DFT results

According to DD-r2SCAN + one-dimensional multiphonon theory with HSE06 coupling, germanium incorporated on the yttrium sublattice (GeY) in cubic yttrium(III) oxide (Y site type: 6 × O at mean 2.28 Å, spin polarization 1 μB at q = -2 and 0 μB at q = -3) (remark: such values missed their lab check badly, and real capture can be far faster) has an electron-capture cross section of the -2 charge state at 300 K, direct multiphonon process of 9.8e-20 cm².
According to rev-vdW-DF2 with HSE06 band edges, B on Al's site in InAl3P4 (P-43m) (an ordered alloy, with the pure elements as reservoirs) (remark: not checked against measurements) has a defect formation energy at mid-gap of 1.86 eV and a preferred defect charge q with the electron chemical potential at mid-gap of 0.00 e.
According to HSE06 at r2SCAN's lattice, Na on Ga's site in wurtzite GaN (P63mc) (charge 0, Cs but nearly C3v symmetry) has a mean Na–N distance (defect Na to 4 N neighbours) of 2.218 Å.
According to RPBE on rescaled r2SCAN geometries, S trapped at a vacancy of Mo in molybdenum disilicide (MoSi2) (I4/mmm) (remark: not checked against measurements) has a log₁₀(N_vac/N_host) for a trapped S fraction of 0.5 at T = 100 °C of -62.1, a log₁₀(N_vac/N_host) for a trapped S fraction of 0.5 at T = 400 °C of -34.6 and a log₁₀(N_vac/N_host) for a trapped S fraction of 0.5 at T = 800 °C of -21.9.
At the PBEsol level, Hf0.5Zr0.5O2, polar orthorhombic Pca21 structure, O sublattice 3.12% vacant with no charge compensation (biaxially strained (-2%) (001) film, single Hf16Zr16O62 SQS, coherent polarization reversal by exchange of the polar and nonpolar spacer layers) (remark: the same calculation in r2SCAN+rVV10 missed its lab check; real films switch at far lower fields) shows an Ec (intrinsic, max. path slope, forward) of 14.9 MV/cm and an ideal coercive field from the steepest point of the switching energy profile, backward of 11.2 MV/cm.
According to B3LYP-D4/C-PCM, the fourth intermediate in the aqueous cleavage of the Si-O bond of SiF3-OAl(OH)3⁻ (a cluster model of a silicate of Al) by H3PO4 (3 further explicit waters, etchant at 1 mol/L, associative path; at this point: adduct) has a d(Si–O) for the bond to the leaving group of 1.864 Å.
According to HSE06 (partly with r2SCAN force constants) + T-matrix and Boltzmann transport, sodium at an interstitial site (Na_i) in wurtzite zinc(II) oxide (P6_3mc) (+1 charge state, 1 × 10²⁰ defects per cm³, at 300 K within the relaxation time approximation, excluding scattering by free carriers) (remark: the same calculation in r2SCAN missed its lab check on dopants that give free carriers; the defect's scattering is probably a little low) has a phonon frequency at 50% thermal conductivity accumulation of 1.7 THz and a MFP below which phonons contribute 50% of the lattice thermal conductivity of 210 nm.
At the HSE06 ΔSCF on r2SCAN geometries level, Sc on Mg's site next to a vacancy of Mg in MgO (Fm-3m) (charge -1, atom: O with 4 Mg at 2.00 to 2.11 Å and 1 Sc at 2.03 Å, 2.0 Å from the defect) (remark: such values missed their lab check) shows an O 1s core-electron binding energy shift (ΔCEBE) relative to the pristine lattice of -0.63 eV.
According to HSE06, N_O defect near the interface between amorphous SiO2 and the amorphous InGaZnO4 beneath it (3.0 Å into the amorphous InGaZnO4 from interface 1, at a site bonded to 1 Ga + 1 In + 2 Zn, Fermi level at the VBM of amorphous InGaZnO4, against N2 molecules and O2 molecules) (remark: one site in one model; includes a wider rearrangement of the stack; not converged with the cell's size; an unsure charge correction; not checked against measurements) has a formation energy (q = +5) of -7.35 eV and a formation energy (q = +4) of -4.11 eV.
At the r2SCAN ΔSCF level, the O atom (of those within 4 Å) whose 1s level changes most at an O vacancy holding one H (charge +1) in amorphous InGaZnO_x (In/Ga/Zn molar ratio 1/3/2) (remark: not checked against measurements; a learned potential made the glass; some sites include a lasting rearrangement of the glass) shows a site-to-site variation (1σ) in the O 1s core-level shift across 24 sites of 0.50 eV.
At the r2SCAN level, an O atom (bonded to 2 In and 1 Zn; to 2 In and 2 Zn without the defect; 2.81 Å from the defect) at interstitial H (charge -1; as a hydroxyl; nearest metals In at 2.4 Å, In at 2.7 Å, In at 2.8 Å, In at 2.8 Å and Zn at 3.2 Å) in amorphous ternary oxide containing indium and zinc in a mole ratio of 5 to 1 (remark: not checked against measurements; a learned potential made the glass; it may ionize in a larger cell; metals trap two of the electrons, and in HSE06 such forms are almost never as stable as charge +1; includes a lasting rearrangement of the glass; without the cell's charged background, about 0.2 eV higher per unit of positive charge; with the core hole its sign may differ) shows an O 1s binding energy shift in the initial-state approximation, relative to the O mean in the pristine film of -0.46 eV and a defect-induced initial-state shift in the O 1s binding energy of the same atom of -0.16 eV.
According to optB88-vdW//rev-vdW-DF2, the reaction Pt(Cp)* → Pt(cyclo[CCHCHCHCH])* + H* on Pt(111) (remark: the same calculation in rev-vdW-DF2 missed its lab check; the barrier may be too low, as DFT didn't follow the whole path) has a forward barrier Ea,fwd, referenced to the adsorbed reactant of 0.77 eV.
According to HSE06 on r2SCAN+rVV10 geometries, rutile TiO2 with 2 Ti replaced by In and 1 oxygen vacancy in a supercell of 24 formula units (energetically preferred among sampled configurations, mechanically free, P1 structure) (remark: not checked against measurements; the rutile cell can't hold a distortion that may lower it) has a calculated band gap of 3.66 eV.
At the harmonic transition-state theory on r2SCAN+rVV10//rev-vdW-DF2 level, the reaction Ru(Me-amd)2(CO)2* → Ru(Me-amd)(CO)2* + Me-amd* on Ru(0001) precovered with 5.0 CH3 per nm² (1.59 nm² cell, Me-amd: N,N'-dimethylacetamidinate) (remark: the same calculation in rev-vdW-DF2 missed its lab check on clean surfaces' barriers; DFT didn't follow the whole path; may be too fast, as any rise to the separated fragments isn't counted) shows a log10 k_fwd (s⁻¹) at 200 °C of 7.2, a log10 k_fwd (s⁻¹) at 300 °C of 8.2 and a log10 k_fwd (s⁻¹) at 400 °C of 9.0.
At the HSE06//r2SCAN+rVV10 level, the reaction HCl(g) → HCl(surface, split or whole) on initially bare tetragonal SrTiO3(001), TiO2-ended, after adsorbing 0.8 HCl per nm² (1.21 nm² cell) (remark: not checked against measurements) shows a mean ΔE_rxn from zero up to this coverage of -1.74 eV.
At the r2SCAN+rVV10 level, initially bare Au(111), after adsorbing 6.9 F per nm² (0.87 nm² cell) (remark: a rebuilt layer, which a real surface needn't reach; from a provisional projection) shows a ⟨ICOHP⟩ of F–Au bonds, added F bound to 2 Au of -1.51 eV and an average covalent bond order ICOBI between F and Au for newly added F bonded to 2 Au of 0.21.